ZrSc2Ru3P3 in Amm2, #38 by LDA (remark: doubtful: the cell and its end members may not have kept one structure) -> energy of mixing from ScRuP and ZrRuP in the P-62m structure 5.257 meV/atom